| compound | system | functional | activation barrier from the adsorbed reactant [eV] |
|---|---|---|---|
| reaction AlH(Me-amd)* → Al(Me-amd)* + H* on Al-terminated RuAl(100) | Me-amd: N,N'-dimethylacetamidinate | RPBE//rev-vdW-DF2 | 0.93 |